Q: What does DFT-LDA give for Sn3SeTe5 in P3m1?
A: The computed band-gap energy is 0.00 eV.

Task: estimate the PET-MAD-S 1.6 (machine-learned potential) result for BaCuAsF in P4/nmm, No. 129.
Answer: V/N 20.5 Å^3/atom